Simulation summary

rev-vdW-DF2 predicts that CH3 adsorbed on Al/Rh-terminated RhAl(110) precovered with 4.0 Cl per nm² (1.01 nm² cell) has a shortest bond from adsorbate C to surface Rh of 2.25 Å, a shortest bond from adsorbate C to surface Al of 2.39 Å and a longest C-H bond length within the adsorbate of 1.12 Å. rev-vdW-DF2 predicts that CH2CHCH(CH2)O adsorbed on Rh(100) has a shortest bond from adsorbate C to surface Rh of 2.09 Å, a shortest bond from adsorbate O to surface Rh of 2.07 Å, a longest C-C bond length within the adsorbate of 1.52 Å and a C-O bond length within the adsorbate of 1.46 Å.